Crystal, Symmetry, Case, Functional, Remark, WF [eV], measured
ZrSeTe, -, sheet, DFT-PBE, -, 4.88, -
RuB2, Pmmn, "(100) surface, 7.1 Å film", DFT (LDA), -, 5.27, -
rhombohedral AuGaS2, No. 160, "2D sheet, layer count 2", revPBE+D3(BJ), doubtful, 4.21, -
molybdenum (Mo), -, "slab model of the (111) surface, ~13 Å thick, outermost Mo replaced by In", DFT-PBEsol, -, 4.27, -
orthorhombic B2FeNi, No. 31, "(010) facet, 10.4 Å thin film", DFT-PBEsol, doubtful, 4.54, -
Al2MnCu, P4/mmm, "(110) surface, 4.0 Å film", DFT (LDA), -, 4.60, -
orthorhombic HfPtSi2, No. 31, "(100) facet, 4.1 Å thin film", DFT-PBEsol, -, 4.59, -
rhombohedral antimony, -, "(0001) facet, 14.7 Å thin film", DFT (LDA), -, 4.53, "Sb (R-3m): work function 4.55 eV (polycrystal, preferred literature value)"
TiSi, -, "(100) film, about 11 Å thick, with Ta for the outermost Ti", DFT-PBE, -, 4.07, -
NiAs-type chromium monotelluride, No. 194, "(11-20) facet, 4.0 Å thin film", DFT-HSE06, doubtful: this k-mesh is coarse for a metal, 4.53, -
orthorhombic ordered W0.5Mo0.5, No. 65, "(010) facet, 11.1 Å thin film", rev-vdW-DF2, -, 4.83, -
cubic BiPb, No. 225, "(001) facet, 16.0 Å thin film", DFT-PBEsol, -, 4.28, -
silicon ditelluride (SiTe2), -, "indium at the silicon position in a sheet, 8.33% In-doped", DFT (LDA), -, 4.98, -
TiP, P63/mmc, "(11-20) surface, 8.6 Å film", DFT (LDA), -, 4.51, -
hexagonal molybdenum phosphide (MoP), No. 194, "(10-10) facet, 5.5 Å thin film", DFT-PBE, -, 4.73, -
TaAsP, C2/m, "(100) surface, 12.1 Å film", DFT-r2SCAN, -, 4.76, -
HfZr5N6, C2/m, "(010) surface, 14.5 Å film", DFT-r2SCAN, -, 2.73, -
tetragonal Fe2Si2Y, No. 139, "(100) facet, 7.8 Å thin film", DFT-PBE, doubtful, 4.36, -
Ti, Fm-3m, "(110) surface, 8.6 Å film", PW91, -, 3.33, Ti (P63/mmc): work function 4.33 eV (approximate)
1T'-tantalum ditelluride, No. 12, "(010) facet, 5.4 Å thin film", DFT-PBE, -, 4.95, -
monoclinic Ag2Cu3Ni, No. 12, "(100) facet, 8.0 Å thin film", DFT-PBEsol, -, 4.46, -
CrB-type molybdenum monoboride, -, "(001) facet, 6.1 Å thin film", DFT (LDA), -, 4.44, -
trigonal Al2In, No. 164, "(10-10) facet, 10.6 Å thin film", DFT-PBE, -, 4.05, -
β-tin-type indium antimonide, No. 119, "(100) facet, 8.7 Å thin film", DFT-PBE, -, 4.24, "InSb (zinc blende, F-43m): work function 4.77 eV"